Computed values

With DFT (r2SCAN), we obtain for Zn2GeSiN4 [P21] (at 600 K) a lattice thermal conductivity (a) of 18 W/(m K), a lattice thermal conductivity (b) of 22 W/(m K) and a lattice thermal conductivity (c) of 19 W/(m K).